Computed values

wurtzite GaN (P63mc), interstitial Ru, charge +1, spin 1/2, about Cs symmetry, nucleus: Ga with 4 N at 1.90 to 1.94 Å, 4.2 Å from the atom with the most spin | DD-PBE0 on HSE06 geometries (remark: this charge is never the stable one; the isotropic part lacks core polarization) | isotropic hyperfine parameter a(⁶⁹Ga): 220 MHz | b(⁶⁹Ga) (axial hf term, A∥ = a + 2b): 11.2 MHz